Calculated properties

| Compound | Symmetry | Method | G-modulus [GPa] | Young's modulus [GPa] |
|---|---|---|---|---|
| BaSeO3 | Cc | r²SCAN | 16 | 43 |
| Ca3La7Ce3N13 | #8 | r²SCAN | 56 | 145 |
| TiNbAl2 | #123 | GGA-PBEsol | 57 | 151 |
| SrAg2SiSe4 | #23 | r²SCAN | 16 | 42 |